Simulation summary

Task: estimate the PBEsol result for MoIrCo5Al (Amm2) (-1% biaxial strain in the (100) plane).
Answer: E(ε) − E(0) 4.130 meV per atom and mean in-plane stress (negative in compression) -5.543 GPa

Task: estimate the PET-MAD-S 1.6 (machine-learned potential) result for Cr5B3 (chromium boride) (I4/mcm, no. 140) (-0.75% (001) biaxial strain).
Answer: E(ε) − E(0) 1.633 meV per atom and mean in-plane stress (negative in compression) -3.922 GPa